Relaxed structures from a DFT study of these cases, among others:
- dicarbonyl(cyclopentadienyl)(ethyl)ruthenium adsorbed on a full inhibitor layer of bis(dimethylamino)dimethylsilane (bound by SiMe2(NMe2)2 + H* → SiC4H12N* + C2H7N; 2.1 per nm²) on amorphous SiO2 with 4.1 OH per nm²
- the reaction O-H* + RuCpEt(CO)2 → O-RuEt(CO)2* + CpH (RuCpEt(CO)2 = dicarbonyl(cyclopentadienyl)(ethyl)ruthenium) at a full inhibitor layer of bis(dimethylamino)dimethylsilane (bound by SiMe2(NMe2)2 + H* → SiC4H12N* + C2H7N; 2.1 per nm²) on amorphous SiO2 with 4.1 OH per nm²
- the reaction [C4H12NSi]* + RuCpEt(CO)2 → [C4H12NSi]Ru(C5H5)Et(CO)* + CO (RuCpEt(CO)2 = dicarbonyl(cyclopentadienyl)(ethyl)ruthenium) at a full inhibitor layer of bis(dimethylamino)dimethylsilane (bound by SiMe2(NMe2)2 + H* → SiC4H12N* + C2H7N; 2.1 per nm²) on amorphous SiO2 with 4.1 OH per nm²
- the reaction RuCpEt(CO)2 → Ru(C5H5)Et(CO)* + CO (RuCpEt(CO)2 = dicarbonyl(cyclopentadienyl)(ethyl)ruthenium) at a full inhibitor layer of bis(dimethylamino)dimethylsilane (bound by SiMe2(NMe2)2 + H* → SiC4H12N* + C2H7N; 2.1 per nm²) on amorphous SiO2 with 4.1 OH per nm²
- the reaction O-H* + RuCpEt(CO)2 → O-Ru(C5H5)(CO)2* + C2H6 (RuCpEt(CO)2 = dicarbonyl(cyclopentadienyl)(ethyl)ruthenium) at a full inhibitor layer of bis(dimethylamino)dimethylsilane (bound by SiMe2(NMe2)2 + H* → SiC4H12N* + C2H7N; 2.1 per nm²) on amorphous SiO2 with 4.1 OH per nm²
- dicarbonyl(cyclopentadienyl)(ethyl)ruthenium adsorbed on a full inhibitor layer of bis(dimethylamino)dimethylsilane (bound by SiMe2(NMe2)2 + H* → SiC4H12N* + C2H7N; 2.1 per nm²), less one molecule per cell, on amorphous SiO2 with 4.1 OH per nm²
- the reaction O-H* + RuCpEt(CO)2 → O-Ru(C5H5)(CO)2* + C2H6 (RuCpEt(CO)2 = dicarbonyl(cyclopentadienyl)(ethyl)ruthenium) at a full inhibitor layer of bis(dimethylamino)dimethylsilane (bound by SiMe2(NMe2)2 + H* → SiC4H12N* + C2H7N; 2.1 per nm²), less one molecule per cell, on amorphous SiO2 with 4.1 OH per nm²
- the reaction O-H* + RuCpEt(CO)2 → O-RuEt(CO)2* + CpH (RuCpEt(CO)2 = dicarbonyl(cyclopentadienyl)(ethyl)ruthenium) at a full inhibitor layer of bis(dimethylamino)dimethylsilane (bound by SiMe2(NMe2)2 + H* → SiC4H12N* + C2H7N; 2.1 per nm²), less one molecule per cell, on amorphous SiO2 with 4.1 OH per nm²

They can include metastable forms and reference structures, such as a clean host or a free molecule. Learned potentials proposed many of the starting structures, and made any amorphous part.

A slab (C15H38N2O62RuSi31), relaxed in r2SCAN+rVV10 with the first 34 atoms held:
149
Lattice="12.0481 0 0 -0.1842 12.0409 0 0 0 30" pbc="T T F"
H 6.495 8.504 6
H 1.397 2.37 6.221
H 5.891 4.253 6.189
H 11.44 11.547 6.235
O 0.269 11.591 6.618
O 0.771 2.226 6.933
O 8.161 3.645 7.092
H 10.633 4.226 7.212
Si 6.606 3.958 7.436
Si 6.571 8.685 7.449
Si 0.771 0.764 7.654
O 7.192 10.182 7.744
H 2.94 4.14 7.884
Si 9.444 3.98 8.027
O 5.941 2.668 8.148
O 7.549 7.546 8.092
O 5.076 8.57 8.086
O 2.237 0.405 8.21
O 6.488 5.182 8.481
O 9.145 0.083 8.704
O 11.695 0.874 8.784
O 9.067 5.368 8.81
O 3.884 10.753 8.875
O 9.703 2.679 8.951
Si 7.654 6.183 8.968
Si 7.948 10.878 9.001
Si 3.326 0.06 9.346
Si 10.2 1.178 9.301
Si 4.285 9.267 9.312
O 8.806 9.659 9.647
O 2.968 8.441 9.835
O 6.863 11.426 10.101
O 5.329 9.28 10.562
O 2.308 11.819 10.685
Si 3.02 4.297 9.336
O 3.028 5.893 9.473
O 4.479 1.161 9.663
Si 5.374 2.512 9.671
O 4.39 3.741 9.994
O 1.808 3.613 10.169
O 7.31 6.465 10.519
Si 2.851 7.025 10.581
O 6.559 2.63 10.798
O 10.334 1.061 10.899
Si 9.188 9.477 11.215
O 1.41 6.799 11.287
O 10.67 10.018 11.448
O 11.743 3.214 11.564
O 4.13 7.044 11.593
Si 1.307 3.313 11.685
O 9.006 7.968 11.747
Si 7.088 11.49 11.703
O 9.086 3.135 11.877
Si 4.966 8.41 11.924
O 7.975 0.846 12.024
Si 10.498 2.271 11.963
Si 7.615 2.41 12.017
Si 7.661 7.085 11.963
Si 2.003 0.303 12.131
O 8.137 10.335 12.108
O 2.004 1.937 12.221
O 0.299 11.867 12.297
O 6.404 7.969 12.522
O 1.654 4.587 12.66
Si 1.13 6.133 12.746
Si 11.437 10.621 12.738
O 5.832 11.375 12.716
O 3.99 9.267 12.88
O 7.954 5.946 13.048
O 0.353 9.4 13.19
O 11.645 6.198 13.288
O 2.717 11.613 13.265
O 10.781 1.745 13.444
O 7.097 2.74 13.515
H 9.365 3.856 13.629
H 5.012 5.615 13.567
O 1.897 7.17 13.757
O 10.363 11.176 13.823
Si 3.352 10.292 13.968
H 7.832 10.211 14.155
H 4.985 4.033 14.335
Si 1.127 8.517 14.302
Si 5.928 11.329 14.372
O 9.33 4.244 14.513
C 4.767 5.091 14.493
Si 8.542 5.662 14.534
Si 10.339 0.626 14.553
H 3.691 5.2 14.648
O 8.754 0.936 14.772
O 7.131 10.335 14.807
Si 7.424 1.852 14.879
Si 11.256 6.557 14.855
O 9.654 6.791 14.941
O 2.268 9.496 14.892
O 4.537 10.753 14.944
O 6.226 0.765 14.99
H 5.881 8.165 15.235
O -0.039 7.963 15.287
O 7.372 5.596 15.628
O 11.822 5.396 15.794
H 9.754 9.68 15.772
O 11.198 0.689 15.868
Si 5.723 5.801 15.913
H 7.534 3.699 16.144
C 5.486 7.628 16.101
O 7.363 2.75 16.206
H 4.427 7.877 16.201
H 4.131 3.482 16.463
H 2.615 5.959 16.78
C 9.74 9.894 16.83
H 1.55 3.141 16.937
H 6.005 8.026 16.977
H 11.88 2.852 17.099
H 7.793 10.951 17.088
H 9.646 4.894 17.312
N 5.335 4.959 17.347
Si 0.34 5.247 17.342
C 4.583 3.723 17.424
C 0.664 3.429 17.509
H 1.733 7.308 17.502
H 11.664 9.012 17.495
C 8.715 10.602 17.521
C 1.904 6.231 17.565
H 5.223 2.88 17.711
C 10.772 9.568 17.734
Ru 10.598 11.852 17.718
H 9.14 6.414 18.065
H 3.777 3.809 18.165
C 9.774 5.526 18.193
C 0.484 0.194 18.264
C 10.135 1.407 18.42
N 11.167 5.903 18.358
H 0.827 3.136 18.549
H 2.401 6.019 18.515
H 6.523 6.238 18.518
C 5.962 5.305 18.605
O 1.543 0.331 18.678
H 6.662 4.524 18.934
C 9.127 10.711 18.888
O 9.682 2.314 18.957
C 10.401 10.09 19.021
H 9.402 4.961 19.056
H 5.212 5.435 19.398
C 11.423 6.532 19.633
H 0.403 6.894 19.69
H 8.566 11.178 19.682
H 10.756 7.392 19.776
H 10.965 9.988 19.935
H 11.254 5.848 20.479

A slab (C17H44N2O62RuSi31), relaxed in r2SCAN+rVV10 with the first 34 atoms held:
157
Lattice="12.0481 0 0 -0.1842 12.0409 0 0 0 30" pbc="T T F"
H 6.495 8.504 6
H 1.397 2.37 6.221
H 5.891 4.253 6.189
H 11.44 11.547 6.235
O 0.269 11.591 6.618
O 0.771 2.226 6.933
O 8.161 3.645 7.092
H 10.633 4.226 7.212
Si 6.606 3.958 7.436
Si 6.571 8.685 7.449
Si 0.771 0.764 7.654
O 7.192 10.182 7.744
H 2.94 4.14 7.884
Si 9.444 3.98 8.027
O 5.941 2.668 8.148
O 7.549 7.546 8.092
O 5.076 8.57 8.086
O 2.237 0.405 8.21
O 6.488 5.182 8.481
O 9.145 0.083 8.704
O 11.695 0.874 8.784
O 9.067 5.368 8.81
O 3.884 10.753 8.875
O 9.703 2.679 8.951
Si 7.654 6.183 8.968
Si 7.948 10.878 9.001
Si 3.326 0.06 9.346
Si 10.2 1.178 9.301
Si 4.285 9.267 9.312
O 8.806 9.659 9.647
O 2.968 8.441 9.835
O 6.863 11.426 10.101
O 5.329 9.28 10.562
O 2.308 11.819 10.685
Si 3.015 4.3 9.329
O 3.034 5.896 9.457
O 4.471 1.162 9.658
Si 5.361 2.515 9.662
O 4.377 3.742 9.991
O 1.797 3.619 10.156
O 7.317 6.46 10.52
Si 2.858 7.022 10.569
O 6.541 2.636 10.773
O 10.346 1.09 10.903
Si 9.176 9.486 11.225
O 1.408 6.79 11.261
O 11.729 3.27 11.547
O 10.649 10.043 11.498
O 4.129 7.037 11.59
Si 1.296 3.319 11.669
Si 7.088 11.508 11.707
O 9.047 3.178 11.764
O 9.005 7.973 11.752
Si 10.453 2.351 11.922
Si 4.978 8.4 11.921
O 7.955 0.876 12.024
Si 7.605 2.449 11.981
Si 7.677 7.064 11.968
Si 1.998 0.301 12.13
O 8.133 10.353 12.111
O 1.98 1.937 12.21
O 0.297 11.866 12.325
O 6.408 7.935 12.524
O 1.675 4.585 12.65
Si 1.149 6.13 12.72
O 5.836 11.37 12.722
Si 11.399 10.657 12.79
O 4.006 9.26 12.881
O 7.995 5.905 13.031
O 11.67 6.168 13.285
O 0.267 9.417 13.296
O 2.717 11.607 13.26
O 10.732 1.864 13.426
O 7.049 2.806 13.459
H 4.937 5.422 13.722
O 1.902 7.186 13.719
O 10.351 11.28 13.871
Si 3.366 10.289 13.962
Si 1.127 8.509 14.319
H 7.937 10.381 14.386
Si 5.923 11.364 14.379
Si 10.293 0.75 14.538
H 10.163 3.951 14.472
Si 8.562 5.599 14.518
O 9.232 4.121 14.639
O 8.697 1.016 14.747
H 4.887 3.937 14.663
C 4.711 5.013 14.711
Si 7.355 1.925 14.819
Si 11.286 6.527 14.85
O 6.165 0.831 14.93
H 3.647 5.179 14.89
O 9.688 6.716 14.897
O 2.283 9.482 14.879
O 7.123 10.416 14.898
O 4.539 10.761 14.944
H 5.831 8.127 15.061
O 0.021 7.881 15.338
O 7.379 5.59 15.595
O 11.75 5.291 15.767
O 11.106 0.944 15.874
H 2.096 3.301 15.874
Si 5.768 5.849 15.985
C 5.546 7.685 16.018
H 7.526 3.715 16.143
O 7.221 2.799 16.165
H 4.508 7.956 16.222
H 2.5 6.426 16.327
O 9.58 9.291 16.297
H 0.598 2.541 16.426
C 1.388 3.245 16.707
C 10.101 10.217 16.718
H 6.172 8.169 16.771
H 4.287 3.581 16.936
O 1.682 11.603 16.872
H 9.99 2.452 17.006
Si 0.668 4.914 17.053
C 0.576 11.582 17.141
C 1.974 6.229 17.263
H 8.118 0.587 17.416
N 5.52 5.166 17.537
H 9.869 5.454 17.501
H 1.931 2.834 17.562
H 1.53 7.17 17.597
Ru 10.787 11.705 17.644
C 4.824 3.931 17.816
C 8.989 0.797 18.02
C 9.736 2.105 18.007
H 2.732 5.934 17.994
H 5.515 3.134 18.118
H -0.143 9.329 18.34
N 11.664 4.877 18.43
C 10.406 5.6 18.439
H 6.836 6.55 18.416
H 9.157 2.903 18.498
H 4.093 4.071 18.627
H 10.53 6.684 18.598
C 6.298 5.633 18.665
C 10.936 1.686 18.821
H 11.816 2.298 18.941
H 7.042 4.884 18.978
C 11.45 10.072 18.999
C 9.371 0.037 19.128
H 9.768 5.224 19.248
H 9.587 8.99 19.331
H 5.657 5.842 19.532
H 8.668 11.221 19.523
C 10.606 0.597 19.627
H 0.211 10.495 19.6
H 1.199 4.317 19.693
C 0.258 4.874 19.729
C 10.438 9.383 19.894
H 0.489 5.887 20.096
H 10.907 8.533 20.402
H 11.173 0.219 20.464
H 11.665 4.391 20.477
H 10.049 10.036 20.678

A slab (C17H44N2O62RuSi31), relaxed in r2SCAN+rVV10 with the first 34 atoms held:
157
Lattice="12.0481 0 0 -0.1842 12.0409 0 0 0 30" pbc="T T F"
H 6.495 8.504 6
H 1.397 2.37 6.221
H 5.891 4.253 6.189
H 11.44 11.547 6.235
O 0.269 11.591 6.618
O 0.771 2.226 6.933
O 8.161 3.645 7.092
H 10.633 4.226 7.212
Si 6.606 3.958 7.436
Si 6.571 8.685 7.449
Si 0.771 0.764 7.654
O 7.192 10.182 7.744
H 2.94 4.14 7.884
Si 9.444 3.98 8.027
O 5.941 2.668 8.148
O 7.549 7.546 8.092
O 5.076 8.57 8.086
O 2.237 0.405 8.21
O 6.488 5.182 8.481
O 9.145 0.083 8.704
O 11.695 0.874 8.784
O 9.067 5.368 8.81
O 3.884 10.753 8.875
O 9.703 2.679 8.951
Si 7.654 6.183 8.968
Si 7.948 10.878 9.001
Si 3.326 0.06 9.346
Si 10.2 1.178 9.301
Si 4.285 9.267 9.312
O 8.806 9.659 9.647
O 2.968 8.441 9.835
O 6.863 11.426 10.101
O 5.329 9.28 10.562
O 2.308 11.819 10.685
Si 3.026 4.295 9.33
O 3.013 5.888 9.49
O 4.472 1.164 9.662
Si 5.369 2.511 9.665
O 4.395 3.747 9.991
O 1.816 3.57 10.13
O 7.318 6.456 10.522
Si 2.845 7.03 10.589
O 6.554 2.615 10.784
O 10.348 1.077 10.898
Si 9.189 9.482 11.22
O 1.398 6.807 11.294
O 11.742 3.268 11.522
O 10.659 10.05 11.497
Si 1.313 3.308 11.648
O 4.12 7.052 11.605
O 9.027 7.962 11.724
Si 7.088 11.475 11.716
O 9.063 3.158 11.822
Si 10.489 2.331 11.908
Si 4.981 8.408 11.925
O 7.967 0.844 12.041
Si 7.605 2.408 12
Si 7.678 7.091 11.959
Si 2.021 0.289 12.143
O 8.139 10.332 12.096
O 1.966 1.924 12.215
O 0.346 11.8 12.376
O 6.419 7.971 12.507
O 1.719 4.577 12.604
Si 1.181 6.113 12.753
Si 11.41 10.61 12.813
O 5.846 11.351 12.757
O 4.034 9.282 12.896
O 7.966 5.966 13.061
O 0.214 9.329 13.319
O 2.793 11.642 13.262
O 10.772 1.827 13.394
O 11.739 6.087 13.397
O 7.092 2.769 13.488
H 9.331 3.887 13.553
O 1.953 7.178 13.731
O 10.374 11.259 13.892
Si 3.383 10.304 13.968
Si 1.137 8.474 14.334
Si 5.978 11.326 14.412
Si 10.35 0.732 14.514
O 9.341 4.239 14.454
Si 8.596 5.678 14.524
O 8.789 1.049 14.84
O 2.267 9.512 14.839
Si 7.408 1.924 14.876
Si 11.301 6.482 14.943
O 9.718 6.803 14.905
O 7.145 10.312 14.856
O 6.266 0.778 14.976
H 1.642 3.237 14.975
H 5.882 8.099 15.028
O 4.566 10.736 14.999
H 8.017 10.64 15.104
H 4.652 6.857 15.3
H 2.529 4.701 15.411
O 0.105 7.815 15.403
O 7.469 5.613 15.668
O 11.302 0.84 15.791
C 1.997 3.835 15.817
C 5.365 7.52 15.796
H 7.27 3.828 16.043
O 11.603 5.302 15.974
H 11.457 1.733 16.241
O 7.28 2.864 16.162
H 2.727 3.241 16.366
H 4.817 8.232 16.419
H 8.394 8.312 16.685
Si 6.646 6.597 16.759
Si 0.577 4.377 16.864
C 9.539 10.697 16.99
H 9.789 3.793 17.064
H 2.472 8.33 17.082
H 6.561 10.609 17.076
H 0.944 10.539 17.23
C 4.25 0.775 17.353
O 4.242 1.937 17.409
N 11.7 2.963 17.354
H 3.942 6.023 17.442
C 7.952 7.703 17.476
Ru 3.984 11.005 17.495
H 6.907 0.97 17.834
C 10.322 3.196 17.802
C 2.587 9.127 17.801
H 9.797 2.24 17.894
N 5.935 5.586 17.93
H 8.762 7.133 17.94
C 1.792 10.302 17.853
H 1.405 1.961 17.965
H 4.216 4.369 18.009
O 10.109 10.574 17.953
C 6.047 10.942 17.984
C 4.514 5.415 18.143
H 1.538 6.309 18.076
H 7.533 8.376 18.226
C 0.379 2.115 18.309
H 11.944 1.136 18.371
C 1.067 5.365 18.36
C 6.889 0.148 18.552
H 7.805 4.894 18.595
H 6.508 3.698 18.675
H 6.145 10.124 18.706
H 10.282 3.7 18.778
C 6.742 4.761 18.811
C 3.585 9.168 18.798
C 2.351 11.121 18.877
H 7.74 11.999 18.866
H 1.771 4.823 18.995
H 0.189 5.613 18.962
H 4.323 8.404 18.99
H 2.16 0.038 19.202
H 4.226 5.718 19.16
H 0.405 2.551 19.316
H 6.354 0.511 19.435
C 3.473 10.431 19.469
H 6.577 5.021 19.865
H 4.046 10.76 20.322

A slab (C16H44N2O61RuSi31), relaxed in r2SCAN+rVV10 with the first 34 atoms held:
155
Lattice="12.0481 0 0 -0.1842 12.0409 0 0 0 30" pbc="T T F"
H 6.495 8.504 6
H 1.397 2.37 6.221
H 5.891 4.253 6.189
H 11.44 11.547 6.235
O 0.269 11.591 6.618
O 0.771 2.226 6.933
O 8.161 3.645 7.092
H 10.633 4.226 7.212
Si 6.606 3.958 7.436
Si 6.571 8.685 7.449
Si 0.771 0.764 7.654
O 7.192 10.182 7.744
H 2.94 4.14 7.884
Si 9.444 3.98 8.027
O 5.941 2.668 8.148
O 7.549 7.546 8.092
O 5.076 8.57 8.086
O 2.237 0.405 8.21
O 6.488 5.182 8.481
O 9.145 0.083 8.704
O 11.695 0.874 8.784
O 9.067 5.368 8.81
O 3.884 10.753 8.875
O 9.703 2.679 8.951
Si 7.654 6.183 8.968
Si 7.948 10.878 9.001
Si 3.326 0.06 9.346
Si 10.2 1.178 9.301
Si 4.285 9.267 9.312
O 8.806 9.659 9.647
O 2.968 8.441 9.835
O 6.863 11.426 10.101
O 5.329 9.28 10.562
O 2.308 11.819 10.685
Si 3.024 4.295 9.331
O 3.02 5.889 9.48
O 4.475 1.162 9.662
Si 5.369 2.512 9.663
O 4.393 3.746 9.992
O 1.817 3.575 10.138
O 7.329 6.454 10.524
Si 2.85 7.025 10.584
O 6.569 2.628 10.761
O 10.348 1.076 10.901
Si 9.197 9.493 11.22
O 1.405 6.786 11.29
O 11.755 3.255 11.541
O 10.661 10.067 11.508
O 4.13 7.047 11.596
Si 1.326 3.299 11.66
O 9.033 7.975 11.728
Si 7.087 11.488 11.709
O 9.079 3.158 11.829
Si 10.499 2.321 11.924
Si 4.988 8.403 11.922
O 7.954 0.859 12.039
Si 7.609 2.429 11.986
Si 7.69 7.094 11.958
O 8.145 10.347 12.106
Si 2.029 0.28 12.152
O 1.981 1.914 12.216
O 0.354 11.792 12.415
O 6.432 7.975 12.501
O 1.739 4.567 12.617
O 5.846 11.338 12.738
Si 1.195 6.103 12.756
Si 11.396 10.617 12.843
O 4.054 9.264 12.91
O 7.984 5.979 13.068
O 2.824 11.621 13.239
O 10.775 1.814 13.413
O 11.758 6.065 13.411
O 0.171 9.322 13.361
O 7.072 2.822 13.455
H 9.331 3.884 13.582
O 1.958 7.186 13.715
O 10.324 11.263 13.896
Si 3.394 10.292 13.971
Si 1.137 8.469 14.341
Si 5.96 11.353 14.392
Si 10.295 0.738 14.533
O 9.323 4.242 14.481
Si 8.614 5.699 14.532
H 8.002 10.436 14.466
O 8.731 1.091 14.794
Si 7.357 1.963 14.84
O 2.269 9.505 14.827
O 6.203 0.829 14.891
O 9.749 6.81 14.903
H 5.704 8.02 14.896
O 7.147 10.39 14.908
Si 11.328 6.465 14.957
O 4.571 10.745 15.001
H 1.844 3.418 15.087
H 4.71 6.584 15.146
O 0.141 7.785 15.427
H 2.576 4.929 15.649
O 7.499 5.675 15.689
C 5.255 7.38 15.659
O 1.983 0.946 15.798
O 11.159 0.808 15.865
H 7.301 3.854 16.03
C 2.093 4.002 15.974
O 11.607 5.282 15.991
O 7.187 2.896 16.132
H 4.543 7.993 16.213
H 11.442 1.681 16.265
C 2.663 0.235 16.417
H 8.24 8.565 16.409
H 2.827 3.431 16.544
Si 6.64 6.718 16.695
H 5.061 1.392 16.919
Si 0.576 4.415 16.946
H 9.813 3.751 17.002
H 2.39 8.303 17.244
C 7.829 8.024 17.262
N 11.73 2.973 17.396
H 4.057 5.719 17.4
Ru 3.523 11.142 17.378
H 4.819 4.134 17.648
H 6.028 0.226 17.807
C 5.04 0.71 17.766
C 10.326 3.181 17.776
H 8.669 7.606 17.821
H 9.824 2.214 17.865
H 7.325 8.754 17.9
C 2.683 9.068 17.944
C 4.762 5.166 18.021
N 6.056 5.822 18.028
H 0.861 10.339 18.106
H 1.43 2.057 18.154
H 1.416 6.382 18.199
H 11.989 1.151 18.42
C 0.372 2.156 18.403
C 1.882 10.14 18.397
C 0.959 5.424 18.46
H 4.798 8.514 18.455
C 3.956 9.177 18.601
H 10.228 3.705 18.737
H 7.176 4.13 18.657
C 6.993 5.177 18.934
H 7.951 5.7 18.934
C 4.798 1.512 19.035
H 3.828 2.018 19.007
H 4.354 5.13 19.039
H 0.052 5.641 19.03
H 1.652 4.901 19.123
H 5.561 2.29 19.161
C 2.668 10.938 19.313
H 0.285 2.586 19.41
C 3.937 10.28 19.462
H 4.814 0.901 19.941
H 2.317 11.782 19.887
H 6.604 5.191 19.959
H 4.76 10.62 20.071

A slab (C8H34N2O60Si31), relaxed in r2SCAN+rVV10 with the first 34 atoms held:
135
Lattice="12.0481 0 0 -0.1842 12.0409 0 0 0 27.5" pbc="T T F"
H 6.495 8.504 6
H 1.397 2.37 6.221
H 5.891 4.253 6.189
H 11.44 11.547 6.235
O 0.269 11.591 6.618
O 0.771 2.226 6.933
O 8.161 3.645 7.092
H 10.633 4.226 7.212
Si 6.606 3.958 7.436
Si 6.571 8.685 7.449
Si 0.771 0.764 7.654
O 7.192 10.182 7.743
H 2.94 4.14 7.884
Si 9.444 3.98 8.027
O 5.941 2.668 8.148
O 7.549 7.546 8.092
O 5.076 8.57 8.086
O 2.237 0.405 8.21
O 6.488 5.182 8.481
O 9.145 0.083 8.704
O 11.695 0.874 8.784
O 9.067 5.368 8.81
O 3.884 10.753 8.875
O 9.703 2.679 8.951
Si 7.654 6.183 8.968
Si 7.948 10.878 9
Si 3.326 0.06 9.347
Si 10.2 1.178 9.301
Si 4.285 9.267 9.312
O 8.806 9.659 9.647
O 2.968 8.441 9.835
O 6.863 11.426 10.101
O 5.329 9.28 10.562
O 2.308 11.819 10.685
Si 3.021 4.295 9.331
O 3.005 5.889 9.477
O 4.472 1.165 9.66
Si 5.366 2.513 9.664
O 4.392 3.749 9.99
O 1.814 3.576 10.142
O 7.324 6.448 10.528
Si 2.845 7.026 10.582
O 6.556 2.621 10.776
O 10.34 1.075 10.898
Si 9.185 9.484 11.224
O 1.397 6.808 11.285
O 11.737 3.259 11.525
O 10.656 10.031 11.523
O 4.126 7.037 11.589
Si 1.306 3.307 11.658
O 9.01 7.97 11.735
Si 7.087 11.494 11.706
O 9.064 3.163 11.826
Si 10.484 2.324 11.915
Si 4.969 8.402 11.921
O 7.971 0.856 12.036
Si 7.602 2.42 11.996
Si 7.669 7.087 11.969
Si 2 0.28 12.14
O 8.138 10.347 12.107
O 1.959 1.918 12.219
O 0.313 11.811 12.36
O 6.406 7.966 12.513
O 1.692 4.582 12.617
Si 1.159 6.125 12.744
O 5.831 11.373 12.713
Si 11.403 10.613 12.835
O 3.993 9.261 12.874
O 7.98 5.983 13.086
O 2.738 11.607 13.266
O 10.763 1.817 13.401
O 11.7 6.125 13.355
O 0.227 9.357 13.366
O 7.076 2.786 13.478
H 9.31 3.866 13.569
O 1.93 7.174 13.735
O 10.347 11.257 13.903
Si 3.367 10.279 13.97
Si 1.136 8.471 14.375
H 7.984 10.414 14.39
Si 5.937 11.347 14.37
Si 10.316 0.733 14.527
O 9.317 4.214 14.471
Si 8.582 5.658 14.554
O 8.754 1.059 14.816
O 7.137 10.378 14.848
O 6.211 0.802 14.937
Si 7.373 1.924 14.862
Si 11.318 6.45 14.932
O 2.284 9.484 14.891
O 4.557 10.743 14.941
H 1.541 2.839 14.959
O 9.726 6.739 14.994
H 2.596 4.227 15.245
H 5.986 8.271 15.237
H 4.747 7.014 15.313
O 0.089 7.791 15.415
C 1.976 3.472 15.736
O 7.427 5.579 15.669
O 11.242 0.841 15.82
O 11.736 5.221 15.865
C 5.443 7.609 15.913
H 7.315 3.809 16.038
O 7.232 2.849 16.16
H 11.382 1.723 16.284
H 2.642 2.849 16.337
H 4.857 8.233 16.59
Si 0.659 4.262 16.771
Si 6.588 6.477 16.824
H 9.039 8.772 17.031
H 7.335 9.239 16.976
H 9.844 3.981 17.053
H 5.02 4.612 17.135
N 11.668 2.993 17.397
C 8.081 8.714 17.568
H 1.975 6.121 17.701
C 10.313 3.362 17.815
C 5.667 5.192 17.799
N 7.68 7.34 17.813
H 9.706 2.459 17.931
H 1.266 1.864 18.085
C 1.386 5.304 18.128
H 9.636 6.579 18.13
H 6.318 4.478 18.305
C 0.261 2.141 18.406
H 11.735 1.219 18.527
H 8.201 9.247 18.519
H 5.04 5.673 18.552
C 8.649 6.622 18.617
H 10.309 3.903 18.772
H 2.048 4.724 18.775
H 8.322 5.597 18.8
H 0.607 5.752 18.751
H 0.328 2.638 19.383
H 8.781 7.11 19.59
